DFT results

crystal  case  functional  max. Al restoring force [eV/Å]  height gained by the aluminum atom at the force maximum [Å]  trajectory angle to the surface normal upon detachment of the aluminum [degrees]  parallel kinetic energy E_∥ of Al on clearing the surface [eV]  total kinetic energy of the slab atoms at the moment the Al comes clear [eV]  largest slab-atom displacement at the moment the ejected Al comes clear [Å]
initially clean Al(111) surface with F at a coverage of 29.0 × 10¹⁴ cm⁻²  recoil ejection of Al from the surface, kick along the outward normal to the Al atom, which has 6 Al-F and 3 Al-Al bonds to the surface and lies 0.98 Å below the highest atom, 0.83 nm² cell at 0 K, one trajectory after a recoil of 22.91 eV  r2SCAN molecular dynamics  7.87  0.63  0  0.00  2.48  0.93